LaI (P63/mmc) by r2SCAN+rVV10 => enthalpy of formation -1.29 eV/atom